{"compound": "Co", "space_group": "Fm3̄m, #225", "system": "(111) facet, 4.0 Å slab", "method": "LDA (VWN)", "net moment [μB per atom]": 1.64}
{"compound": "RhGe", "space_group": "P6₃mc, #186", "system": "(112̄0) facet, 5.6 Å slab", "method": "PBE", "surface energy [J/m²]": 0.48}
{"compound": "ordered Cd₀.₂Zn₀.₈S₀.₈Te₀.₂", "space_group": "R3m, #160", "method": "Stillinger-Weber (force field)", "elastic constant C44 [GPa]": 28.85}
{"compound": "wurtzite MgTe", "space_group": "P6₃mc, #186", "system": "neutral missing Mg atom (VMg), cell size N_atoms = 36", "method": "AM05", "net spin moment of the cell [μB]": 2, "largest spin moment on one atom [μB]": 0.363}
{"compound": "LaRu2Si2", "space_group": "I4/mmm", "system": "(101) surface, 7.8 Å film", "method": "PBE", "surface energy [J/m²]": 1.96}
{"compound": "HfSnSe₂S₂", "system": "freestanding sheet", "method": "LAK", "ionization potential [eV]": 6.54}
{"compound": "ordered MoSe₀.₅Te₁.₅", "space_group": "P2₁/m, #11", "method": "rev-vdW-DF2", "shear modulus (Hill average) [GPa]": 30.64, "Young's modulus (Hill average) [GPa]": 73.63}
{"compound": "B2 ScRh", "system": "neutral missing Rh atom (VRh), cell size N_atoms = 32", "method": "LDA", "remark": "doubtful", "net spin moment of the cell [μB]": 0.002, "largest spin moment on one atom [μB]": 0.000}
{"compound": "TiIn", "space_group": "P4/mmm, #123", "system": "(110) facet, 10.5 Å slab", "method": "PBE+rVV10L", "remark": "doubtful: it includes the strain energy of another functional's geometry", "surface energy [J/m²]": 1.39}
{"compound": "alpha-Ga", "system": "neutral vacancy (VGa), cell size N_atoms = 32", "method": "optB88-vdW", "density of states within about 0.4 eV of the Fermi level [states/eV per atom]": 0.317}
{"compound": "Ni₃Sn₄", "space_group": "C2/m, #12", "system": "(001) facet, 5.0 Å slab", "method": "PBEsol", "work function [eV]": 4.43}
{"compound": "1T-SnSe2", "space_group": "P-3m1", "system": "sheet, 4 layers", "method": "r2SCAN+rVV10", "ionization potential [eV]": 6.18}
{"compound": "VNiSi", "space_group": "F4̄3m, #216", "system": "(110) facet, 7.8 Å slab", "method": "r²SCAN", "remark": "doubtful: it includes the strain energy of another functional's geometry", "surface energy [J/m²]": 2.11}
{"compound": "MoReS₂Se₂", "space_group": "Cm, #8", "method": "PBE+D3(BJ)", "density of states within about 0.2 eV of the Fermi level [states/eV per atom]": 0.417}
{"compound": "TiPbS₂Se₂", "space_group": "P3m1, #156", "system": "Sb at the Pb position (SbPb), site fraction 1/4", "method": "r2SCAN+rVV10", "density of states within about 0.4 eV of the Fermi level [states/eV per atom]": 0.303}
{"compound": "Ti2SiGe", "space_group": "C2/m", "method": "optB86b-vdW", "remark": "doubtful: it includes the strain energy of another functional's geometry", "energy of formation [eV per atom]": -0.51}
{"compound": "WRuO₄", "space_group": "Cmmm, #65", "system": "(010) facet, 10.3 Å slab", "method": "PBEsol", "mean distance to the nearest neighbour [Å]": 1.942, "distance between the film's outermost nuclei [Å]": 9.542, "shortest distance between two atoms [Å]": 1.924}
{"compound": "wadsleyite (Mg₂SiO₄)", "method": "HSE06@PBE", "calculated widest gap near the Fermi level [eV]": 6.612, "calculated gap between filled and empty levels [eV]": 6.612, "lab value": "Mg2SiO4 (forsterite, Pnma): optical gap = 7.5 eV (single crystal, onset of absorption, possibly excitonic, band gap may be higher, optical transmission)"}
{"compound": "SnSSe", "space_group": "C2/m", "system": "sheet, 2 layers", "method": "HSE06@PBE", "electron affinity [eV]": 5.07}
{"compound": "ordered Mg₀.₅Cd₀.₅S", "space_group": "P3m1, #156", "system": "(112̄0) facet, 6.1 Å slab", "method": "PBEsol", "electron affinity [eV]": 3.64}
{"compound": "Pd2GeSi", "space_group": "Pmn21", "system": "(100) surface, 8.7 Å film", "method": "PBEsol", "density of states within about 0.2 eV of the Fermi level [states/eV per atom]": 0.412}
{"compound": "CoGe", "space_group": "Pm3̄m, #221", "system": "(110) facet, 8.2 Å slab", "method": "AM05", "work function [eV]": 4.46}
{"compound": "FeSi-type OsSi", "system": "(001) facet, 7.2 Å slab", "method": "vdW-DF2", "work function [eV]": 4.92}
{"compound": "TiMoTe4", "space_group": "P-6m2", "system": "Bi substituting for Te (next to 3 Mo), 1 in 16", "method": "LDA", "remark": "doubtful: it includes the strain energy of another functional's geometry", "substitution energy [eV]": 1.31}